Computed values

LDA run on LaCo5 (Cccm, #66) (remark: doubtful) finished: magnetic moment per atom = 0.94 Bohr magnetons per atom [expt.: LaCo5 (phase not stated): saturation moment per atom = 1.18 μB (4.2 K)]
PBE+U run on EuZn2Sn2 (P4/nmm, #129) finished: magnetic moment per atom = 0.00 Bohr magnetons per atom